First-principles data

wurtzite Al0.75Sc0.25N with C on 2.08% of the anion sites and O on 2.08% of the anion sites, stress-free, one quasi-random Al36Sc12CN46O cell | r2SCAN+rVV10 | mean u parameter: 0.3939